Calculated properties

crystal	symmetry	method	remark	net magnetic moment μ [μB/atom]
Ni2Dy2As	P63/mmc	r2SCAN	4f moments left out; the magnetic order is undecided	0.13
LiTc3Pd2	P-6m2	r2SCAN	-	0.00